Calculated properties

- Fe monomer on Hf(0001): DFT (PBEsol) (remark: the adatom is metastable, as it's lower once it enters or rearranges the surface; functionals disagree on its spin) nearest-neighbor Hf distance at the lowest-energy site 2.39 Å, height above the topmost atom of the clean surface at the most stable adsorption site 1.61 Å, abs(m_s) of the adatom from Hirshfeld partitioning, lowest-energy adsorption site 0.00 μ_B